Computed values

compound, case, theory, remark, result
amorphous HfO2 with 6.7 OH per nm², "reaction O-H* + HfCp(OMe)3 → O-Hf(C5H5)(OMe)2* + MeOH (HfCp(OMe)3 = (cyclopentadienyl)trimethoxohafnium) at a full inhibitor layer of butanethiol (bound by BuSH + OH* → C4H9S* + H2O; 3.3 per nm²), 1.19 nm² cell", ωB97M-V//r2SCAN+rVV10, "not checked against measurements; a surface atom is drawn up, over an unknown barrier; one patch of a glass that a learned potential made", energy of the adsorbed products relative to the separated reactants 0.02 eV; E(separated products) − E(separated reactants) 0.75 eV
clean (100)-oriented TiN surface, "reaction Ru(acac)2(CO)2 → Ru(acac)(CO)2* + acac* (Ru(acac)2(CO)2 = bis(acetylacetonato)dicarbonylruthenium), 1.78 nm² cell", optB88-vdW//r2SCAN+rVV10, not checked against measurements, energy of the adsorbed products relative to the separated reactants -3.97 eV
alpha-cristobalite SiO₂(101) with 4.9 surface NH₂ sites/nm², "reaction N-H* + HfCp(NMe2)3 → N-Hf(C5H5)(NMe2)2* + HNMe2 (HfCp(NMe2)3 = (cyclopentadienyl)tris(dimethylamido)hafnium), 1.63 nm² cell", r2SCAN+rVV10, "not checked against measurements; the slab has a lower form; the surface is metastable, as it has a lower form", "energy of the adsorbed products relative to the separated reactants -0.90 eV; E(separated products) − E(separated reactants) -0.64 eV; energy of the separated products relative to the separated reactants, with surface annealing -0.74 eV; energy required to desorb the gaseous product 0.26 eV"
bare Ru(0001), "reaction [C6H5S]* + Hf(NMe2)4 → NMe2* + [C6H5S]Hf(NMe2)3* (Hf(NMe2)4 = tetrakis(dimethylamido)hafnium) at a full inhibitor layer of benzenethiol (bound by PhSH → C6H5S* + ½ H2; 1.9 per nm²), 1.57 nm² cell", r2SCAN+rVV10, not checked against measurements, energy of the adsorbed products relative to the separated reactants -0.14 eV
"Cu (100), bare", "reaction Ru(EtCp)2 → C14H17Ru* + H* (by C-H scission; Ru(EtCp)2 = bis(ethylcyclopentadienyl)ruthenium) at a full inhibitor layer of butanethiol (bound by BuSH → C4H9S* + ½ H2; 5.9 per nm²), less one molecule per cell,, 1.01 nm² cell", optB88-vdW//r2SCAN+rVV10, "not checked against measurements; a surface atom is drawn up, over an unknown barrier; the reference layer relaxed to a lower form", energy of the adsorbed products relative to the separated reactants 0.61 eV